Calculated properties

Compound, Space group, System, Functional, Remark, Result
Al3O3N (amorphous), -, "one He atom, deepest energy well in a single cell, centered 2.26 Å from the closest atom of the undisturbed matrix, with a closest contact of 2.33 Å between He and O", PBE0-D3(BJ) on r2SCAN+rVV10 geometries, not checked against measurements; a learned potential made the glass, "solution energy (relative to the free gas, negative if bound) 0.45 eV"
an extra Mo atom in amorphous Ta2O5, -, "charge +2, Fermi level at mid-gap, mean over cells' lowest sites", r2SCAN+rVV10 on r2SCAN geometries, not checked against measurements; a learned potential made the glass, heat of solution relative to bulk Mo -0.17 eV; E_sol (ref. free Mo atom) -6.15 eV
W2N, I41/amd, Ti_i, RPBE on r2SCAN geometries, "not checked against measurements; the host's order may not be its lowest; a lower, disordered structure isn't counted; it pushes an atom of W off its site", heat of solution of Ti from bulk titanium 4.86 eV
interstitial Ru in amorphous AlN, -, "q = +1, midgap Fermi level, mean over the most stable site in each supercell", r²SCAN, not checked against measurements; a learned potential made the glass, heat of solution relative to bulk Ru 3.17 eV; E_sol (ref. free Ru atom) -3.11 eV
Rh, Fm-3m, "H_i, most favorable position, H 6-fold coordinated by Rh, with respect to H in gaseous H2", PBEsol on rescaled r2SCAN geometries, -, heat of solution without zero-point correction 0.07 eV; ΔE_sol (with r2SCAN ZPE correction) 0.06 eV
TaN, P-62m, "oxygen trapped by the nitrogen vacancy, O coordination: 5 Ta, incl. E_f(V_N) vs. elemental N, O source: H2O, H2 released", RPBE on rescaled r2SCAN geometries, not checked against measurements, heat of solution without zero-point correction 1.81 eV; ΔE_sol (with r2SCAN ZPE correction) 1.61 eV
Al2SiO5 (amorphous), -, "one N2 molecule, deepest energy well in a single cell, centered 2.39 Å from the closest atom of the undisturbed matrix, with a closest contact of 2.24 Å between N and Al", rev-vdW-DF2 on r2SCAN+rVV10 geometries, not checked against measurements; a learned potential made the glass; bonds of the glass change, "solution energy (relative to the free gas, negative if bound) 0.22 eV"
ZrN, Fm-3m, "Ti on Zr's site, rich limits set by the pure elements or spontaneous vacancies, ignoring other compounds", r²SCAN, not checked against measurements, "defect formation energy of dissolved Ti, Zr-rich chemical potentials, bulk Ti reference 0.00 eV; defect formation energy of dissolved Ti, N-rich chemical potentials, bulk Ti reference -2.22 eV"
Al3Sc, Pm-3m, Cr_Al, PBEsol on r2SCAN geometries, not checked against measurements, "Cr impurity formation energy, referenced to bulk Cr and bulk Al 1.25 eV"
Ti2AlN, P63/mmc, Co_N, optB86b-vdW on r2SCAN geometries, not checked against measurements, dissolution energy of Co with bulk Co and N2 as reference states 6.99 eV
NbAl3, I4/mmm, "interstitial F, most stable site, F next to 2 Al and 1 Nb, F taken from F2 gas", PBEsol on rescaled r2SCAN geometries, not checked against measurements, heat of solution without zero-point correction -0.54 eV; ΔE_sol (with r2SCAN ZPE correction) -0.50 eV
Nb4N3, I4/mmm, W_i, RPBE on r2SCAN geometries, not checked against measurements, heat of solution of W from bulk tungsten 7.63 eV
HfN, Fm-3m, "Si_Hf, chemical potentials bounded by the elemental phases or spontaneous vacancy formation, competing compounds not considered", RPBE on r2SCAN geometries, not checked against measurements, "defect formation energy of dissolved Si, Hf-rich chemical potentials, bulk Si reference 4.13 eV; defect formation energy of dissolved Si, N-rich chemical potentials, bulk Si reference 3.36 eV"
TiTaN2, I41/amd, "Cu_Ti, ordered phase of the alloy", r²SCAN, not checked against measurements, "Cu impurity formation energy, referenced to bulk Cu and bulk Ti 3.69 eV"
interstitial Cu in amorphous In2O3, -, "q = +2, midgap Fermi level, mean over the most stable site in each supercell", r²SCAN, not checked against measurements; a learned potential made the glass, heat of solution relative to bulk Cu -1.12 eV; E_sol (ref. free Cu atom) -5.01 eV
interstitial Co in amorphous Si2N2O, -, "charge state 0, averaged over the lowest-energy site in each cell", r²SCAN, not checked against measurements; a learned potential made the glass; the guest binds to a flaw of the glass in some cells; the glass settled further in some cells, heat of solution relative to bulk Co 1.73 eV; E_sol (ref. free Co atom) -2.90 eV
amorphous carbon-doped silicon oxide (SiCOH) with a methyl/Si molar ratio of one third (represented by Si30C10O55H30), -, "one H2O molecule, deepest energy well in a single cell, centered 2.31 Å from the closest atom of the undisturbed matrix, with a closest contact of 1.99 Å between H and O", rev-vdW-DF2 on r2SCAN+rVV10 geometries, not checked against measurements; the glass is a bond-switching model, "solution energy (relative to the free gas, negative if bound) -0.42 eV"
NiSi, Pnma, interstitial Zn, PBEsol on r2SCAN geometries, not checked against measurements; it pushes an atom of Ni off its site, heat of solution of Zn from bulk zinc 2.33 eV
ScAl, Pm-3m, "chlorine trapped by the aluminum vacancy, Cl adjacent to 1 Al and 4 Sc, including the cost of creating the Al vacancy, relative to gas-phase Cl2 and pure aluminum", r2SCAN+rVV10 on rescaled r2SCAN geometries, not checked against measurements, heat of solution without zero-point correction 0.06 eV; ΔE_sol (with r2SCAN ZPE correction) 0.09 eV
phosphosilicate glass (PSG) with P:Si = 1:8 (Si32P4O74 model), -, "one HF molecule, deepest energy well in a single cell, centered 2.25 Å from the closest atom of the undisturbed matrix, with a closest contact of 1.48 Å between H and O", r2SCAN+rVV10, not checked against measurements; the glass is a bond-switching model, "solution energy (relative to the free gas, negative if bound) -0.80 eV; ZPE term in the dissolution energy 0.07 eV"
Ti, P63/mmc, "N_i, preferred site, N with 6 Ti nearest neighbors, NH3 as N source and H2 as by-product", r2SCAN+rVV10 on rescaled r2SCAN geometries, the same calculation in r2SCAN missed its lab check on heats of solution, heat of solution without zero-point correction -3.38 eV; ΔE_sol (with r2SCAN ZPE correction) -3.79 eV
Ta2O5 (amorphous), -, "one N2 molecule, deepest energy well in a single cell, centered 2.29 Å from the closest atom of the undisturbed matrix, with a closest contact of 2.47 Å between N and O", PBE0-D3(BJ) on r2SCAN+rVV10 geometries, not checked against measurements; a learned potential made the glass, "solution energy (relative to the free gas, negative if bound) 0.68 eV"
isolated Al atom dissolved interstitially in a-C:H (H atomic fraction 36%), -, "charge state 0, averaged over the lowest-energy site in each cell", HSE06 on r2SCAN geometries, not checked against measurements; the glass is a bond-switching model; the glass settled further in some cells; an electronic state is unsure, E_sol (ref. free Al atom) -1.88 eV
TiSi2O6 (amorphous), -, "one H2 molecule, deepest energy well in a single cell, centered 2.84 Å from the closest atom of the undisturbed matrix, with a closest contact of 2.82 Å between H and O", r2SCAN+rVV10, not checked against measurements; a learned potential made the glass; bonds of the glass change; counted from a lower form of the glass, "solution energy (relative to the free gas, negative if bound) -0.14 eV; ZPE term in the dissolution energy 0.05 eV"